DFT results

DFT (LDA) gives MgZnCl₄ (P-4m2) (+2% [110] uniaxial strain, lateral dimensions fixed) a calculated E_gap of 3.8 eV.
DFT-PBEsol gives MnHg₂Ge₂ (Fmmm) (remark: not the ground state) a calculated E_gap of 0.0 eV.
DFT-PBE gives Sc₃InN₄ (R-3m) a calculated E_gap of 0.7 eV.
DFT (LDA) gives ReMoS₂Se₂ (R3m) a calculated E_gap of 0.0 eV.
PW91 gives a 2D sheet of NiO (in-plane strain: +2%, biaxial) a calculated E_gap of 0.0 eV.
optB88-vdW predicts that Ba2Sc4HfZrO12 (Pm) (at 16 GPa) has a calculated E_gap of 3.5 eV.
Experiment gives unstrained SiC (8H, P63mc) a band gap of 2.86 eV (indirect, exciton gap). GFN1-xTB (tight binding) predicts that 8H-SiC (P6₃mc) (+1.6% (0001) biaxial strain, out-of-plane dimension fixed) has a calculated E_gap of 2.1 eV.
HSE06@PBE gives CdZn2S2Se (P3m1) (+2.4% biaxial strain in the (0001) plane) a calculated E_gap of 1.7 eV.
HSE06+D3(BJ) gives HfSnO4 (P-4m2) a calculated E_gap of 3.4 eV.
vdW-DF-cx gives SnSiO4 (C2) (at 3 GPa) a calculated E_gap of 3.0 eV.
optB88-vdW gives CdSn₂GeO₄ (Cm) a calculated E_gap of 0.7 eV.
RPBE predicts that BaSb2O6 (P-31m) has a calculated E_gap of 2.4 eV.
r2SCAN+D3(BJ)-ATM gives TiSiC₂ (R3m) (+1.6% [0001] uniaxial strain, lateral dimensions fixed) a calculated E_gap of 1.5 eV.
DFT-PBEsol predicts that WRe₇ (Pmmm) (uniaxial strain ∥ [100]: -1.5%) has a calculated E_gap of 0.0 eV.
Experimentally, unstrained Ti4AlN3 (P63/mmc) has a band gap of 0 eV (a metal, no gap). PW91 predicts that Ti₄AlN₃ (P6₃/mmc) ((0001)-plane biaxial strain: -1.6%) has a calculated E_gap of 0.0 eV.
In the lab, unstrained Si3N4 (amorphous) shows a band gap of 5.0 eV (298 K). DFT-PBE gives β-Si₃N₄ (uniaxial strain ∥ [1-100]: -1%) a calculated E_gap of 4.2 eV.